According to Kwant, on bands from HSE06 with spin-orbit coupling, MgZnS2 (P-4m2) has a tunneling current density at 0.3 V reverse bias of -4.23 log₁₀ of A/cm².

At the Kwant, on bands from HSE06 with spin-orbit coupling level, chalcopyrite ZnGeP2 (I-42d) (remark: for an indirect gap, without phonons) shows a tunneling current density at 0.3 V reverse bias of -4.43 log₁₀ of A/cm².

At the Kwant, on bands from HSE06 with spin-orbit coupling level, CuCdGaS3 (Cc) (donors: 5, acceptors: 5, bias: 0.3) shows a tunneling current density at 0.3 V reverse bias of 2.48 log₁₀ of A/cm², a zero-bias specific tunnel resistance of -1.7 log₁₀ of Ω cm² and a J$_{peak}$ (forward tunnelling) of -0.1 log₁₀ of A/cm².

According to Kwant, on bands from HSE06 with spin-orbit coupling, CsCu5Se3 (Pmma) (plane: (0 1 0), donors: 4.5, acceptors: 4.5, bias: 0.3, permittivity: 10.8) (remark: with a chosen permittivity of 10.8) has a tunneling current density at 0.3 V reverse bias of 4.2 log₁₀ of A/cm², a zero-bias specific tunnel resistance of -2.8 log₁₀ of Ω cm² and a J$_{peak}$ (forward tunnelling) of 0.51 log₁₀ of A/cm².

According to Kwant, on bands from HSE06 with spin-orbit coupling, Sr$_{2}$Sn (Pnma) (plane: (1 0 0), donors: 5, acceptors: 5, bias: 0.3, permittivity: 101.0) (remark: with a chosen permittivity of 101) has a tunneling current density at 0.3 V reverse bias of 2.18 log₁₀ of A/cm², a zero-bias specific tunnel resistance of -1.1 log₁₀ of Ω cm² and a J$_{peak}$ (forward tunnelling) of -0.8 log₁₀ of A/cm².

At the Kwant, on bands from HSE06 with spin-orbit coupling level, BiSb$_{3}$S$_{6}$ (P2$_{1}$/m) (remark: or less) shows a tunneling current density at 0.3 V reverse bias of -6 log₁₀ of A/cm².

According to Kwant, on bands from HSE06 with spin-orbit coupling, PtIn$_{6}$Ge$_{2}$O$_{9}$ (Fm$\bar{3}$m) has a tunneling current density at 0.3 V reverse bias of -3.6 log₁₀ of A/cm².

At the Kwant, on bands from HSE06 with spin-orbit coupling level, Ca$_{2}$VN$_{3}$ (C2/c) (remark: or less) shows a tunneling current density at 0.3 V reverse bias of -6 log₁₀ of A/cm².

At the Kwant, on bands from HSE06 with spin-orbit coupling level, Ag$_{3}$Zn$_{2}$SbO$_{6}$ (R$\bar{3}$c) (plane: (0 0 1), donors: 10, acceptors: 10, bias: 0.3, permittivity: 2.01) (remark: with a chosen permittivity of 2.01) shows a tunneling current density at 0.3 V reverse bias of 2.6 log₁₀ of A/cm², a zero-bias specific tunnel resistance of -0.6 log₁₀ of Ω cm² and a J$_{peak}$ (forward tunnelling) of -1.4 log₁₀ of A/cm².

According to Kwant, on bands from HSE06 with spin-orbit coupling, CaS$_{3}$ (Aea2) (plane: (0 0 1), donors: 10, acceptors: 10, bias: 0.3, permittivity: 9.74) (remark: with a chosen permittivity of 9.74) has a tunneling current density at 0.3 V reverse bias of 0.4 log₁₀ of A/cm², a zero-bias specific tunnel resistance of 0.8 log₁₀ of Ω cm² and a J$_{peak}$ (forward tunnelling) of -2.7 log₁₀ of A/cm².